DFT results

a-Ge22Sb10Te29Se39
functional: r2SCAN+rVV10
remark: a learned potential made the glass
dens.: 4.89 g/cm3

a-Ge8Sb27Te8Se57
functional: r2SCAN+rVV10
remark: a learned potential made the glass; this method failed its lab check; its conductivities tend to be low
vibrational thermal conductivity at 100 K in the Allen–Feldman model: 0.136 W/m·K
vibrational thermal conductivity at 150 K in the Allen–Feldman model: 0.144 W/m·K
vibrational thermal conductivity at 200 K in the Allen–Feldman model: 0.147 W/m·K
vibrational thermal conductivity at 250 K in the Allen–Feldman model: 0.149 W/m·K
vibrational thermal conductivity at 400 K in the Allen–Feldman model: 0.150 W/m·K
vibrational thermal conductivity at 500 K in the Allen–Feldman model: 0.151 W/m·K

a-Ge7Sb25Te68
functional: r2SCAN+rVV10
remark: a learned potential made the glass; this method failed its lab check; its conductivities tend to be low
vibrational thermal conductivity at 100 K in the Allen–Feldman model: 0.146 W/m·K
vibrational thermal conductivity at 150 K in the Allen–Feldman model: 0.152 W/m·K
vibrational thermal conductivity at 200 K in the Allen–Feldman model: 0.154 W/m·K
vibrational thermal conductivity at 250 K in the Allen–Feldman model: 0.155 W/m·K
vibrational thermal conductivity at 400 K in the Allen–Feldman model: 0.157 W/m·K
vibrational thermal conductivity at 500 K in the Allen–Feldman model: 0.157 W/m·K

a-(HfO2)0.804(TiO2)0.138(Al2O3)0.058
functional: r2SCAN with HSE06's shift
remark: a learned potential made the glass
calculated optical band gap (Tauc): 4.376 eV
n at 633 nm: 2.091

a-(Al2O3)0.471(SiO2)0.529
functional: r2SCAN+rVV10
remark: a learned potential made the glass
harmonic phonon specific heat at 500 K: 0.998 kJ/(kg K)
harmonic phonon specific heat at 600 K: 1.06 kJ/(kg K)

a-(SiO2)0.555(BaO)0.398(Y2O3)0.047
functional: r2SCAN with HSE06's shift
remark: a learned potential made the glass
calculated optical band gap (Tauc): 6.150 eV
n at 633 nm: 1.675

amorphous Si87La13 oxynitride with 27% N
functional: r2SCAN
remark: a learned potential made the glass
formation energy per atom: -2.431 eV atom⁻¹

a-Ga13Ge39Se48
functional: r2SCAN+D3
remark: a learned potential made the glass
formation energy per atom: -0.220 eV atom⁻¹